At the r²SCAN level, the (21-31) surface plane of Zn15Nd2Ge2 (R-3m) shows a surface energy of 1.02 J/m². According to r2SCAN+rVV10, MgSb2 (Immm) has a volume of 25.9 Å³ per atom. According to r²SCAN, the (11-22) surface plane of Y5Ge3 (P63/mcm) has a surface energy of 1.23 J/m². At the r²SCAN level, AlGa2Fe6 (C2/m) shows a lowest plasma frequency of any direction of 4.28 eV, a highest plasma frequency of any direction of 5.77 eV, a plasma frequency along a of 5.53 eV, a plasma frequency along b of 4.28 eV, a plasma frequency along c of 5.72 eV and a root-mean-square Fermi velocity of 6.37 10⁵ m/s. According to r²SCAN, the (01-12) surface plane of Ni3Ca (R-3m) has a surface energy of 1.51 J/m². According to Boltzmann equation in r2SCAN+U, CrAlO3 (C2/c) has a share of the lattice thermal conductivity that is tunnelling between modes at 300 K by the Boltzmann equation in r2SCAN+U of 1.38 % and a mean width of the phonons, as a share of their frequency, in r2SCAN+U at 300 K of 0.6 %. At the isotropic Eliashberg theory in r2SCAN level, Sc2ZrN3 (P-3m1) (spin-orbit: if heavy) shows a superconducting temperature by isotropic Eliashberg theory of 0.6 K. According to phonons at Γ and the response to a field (r2SCAN+rVV10), AgIn2PSe2 (I-4m2) has a static permittivity, as AMSET was given it of 12.0 and a polar phonon's effective energy of 27 meV. According to r²SCAN, SnCdCs2Te4 (I-4) has a shear modulus of 5 GPa and a Young's modulus of 13 GPa. At the r²SCAN level, IrV7 (Im-3m) shows a formation energy of -0.30 eV per atom. At the r²SCAN level, Zn2CuF5 (Cmcm) shows a density of 4.95 g/cm³, an energy above competing phases of 163 meV/atom and a cohesive energy of 3.53 eV/atom. According to Boltzmann equation in r2SCAN, VMgO3 (Cmcm) has a share of the lattice thermal conductivity that is tunnelling between modes at 300 K by the Boltzmann equation in r2SCAN of 2.60 % and a mean width of the phonons, as a share of their frequency, at 300 K by the Boltzmann equation in r2SCAN of 1.67 %. According to Eliashberg theory (on r2SCAN's linear response, with PBEsol's spin-orbit correction), OsMoNb2 (Fm-3m) has a Sommerfeld coefficient γ in r2SCAN, with any correction for spin-orbit coupling of 4.14 mJ/(mol K²), a superconducting temperature by anisotropic Eliashberg theory in r2SCAN, with any correction for spin-orbit coupling of 0.0 K, an electron-phonon coupling λ in r2SCAN, with any correction for spin-orbit coupling of 0.22, a superconducting temperature by isotropic Eliashberg theory in r2SCAN, with any correction for spin-orbit coupling of 0.0 K, a product of λ and the phonons' mean square energy of 137 meV² and a logarithmic mean energy of the phonons that couple in r2SCAN, with any correction for spin-orbit coupling of 22.9 meV. At the HSE06 level, kesterite-type ZnCu2SiS4 shows a calculated band gap of 3.04 eV. Measurements on ZnCu2SiS4 (α, orthorhombic) find a band gap of 3.25 eV. At the HSE06 level, Cu2InBS4 (I-4) shows a volume of 17.7 Å³ per atom. According to r²SCAN, In5CaO8 (F-43m) has a magnetic moment of 0.00 μB per atom.